- a free-standing (001) film of 12 cation layers cut from tetragonal (P42/nmc) ZrO2, indexed on a 3.6 × 3.6 × 5.2 Å cell, bare: r²SCAN+rVV10 (remark: this method missed its lab check) interlayer relaxation between cation layers 1 and 2 relative to the bulk (numbered from the surface, averaged over both faces) 1.7 %, interlayer relaxation between cation layers 2 and 3 relative to the bulk (numbered from the surface, averaged over both faces) 0.9 %, interlayer relaxation between cation layers 3 and 4 relative to the bulk (numbered from the surface, averaged over both faces) 0.4 %, interlayer relaxation between cation layers 4 and 5 relative to the bulk (numbered from the surface, averaged over both faces) 0.3 %, interlayer relaxation between cation layers 5 and 6 relative to the bulk (numbered from the surface, averaged over both faces) 0.2 %, interlayer relaxation between cation layers 6 and 7 relative to the bulk (numbered from the surface, averaged over both faces) 0.2 %
- a free-standing (111) film of 5 cation layers cut from monoclinic (P21/c) Hf0.5Zr0.5O2, Hf and Zr in alternate planes, with 2 × (O replaced by NH) on each face per 49 Å² cell: r²SCAN+rVV10 (remark: not checked against measurements) interlayer relaxation between cation layers 1 and 2 relative to the bulk (numbered from the surface, averaged over both faces) -1.4 %, interlayer relaxation between cation layers 2 and 3 relative to the bulk (numbered from the surface, averaged over both faces) 0.1 %